{"compound": "Hg2Ga2SSe3", "system": "sheet, on the lattice of In2Ga2SSe3", "method": "PBEsol", "remark": "doubtful", "work function φ [eV]": 6.13}
{"compound": "YLuO3", "space_group": "P3m1, no. 156", "method": "PBEsol", "computed minimum direct band gap [eV]": 4.406}
{"compound": "Dy4VGe3", "space_group": "I4/mcm, no. 140", "method": "PBE", "heat of formation [eV atom⁻¹]": -0.65}
{"compound": "TiNbN2", "space_group": "Pmm2, no. 25", "method": "rev-vdW-DF2", "heat of formation [eV atom⁻¹]": -1.48}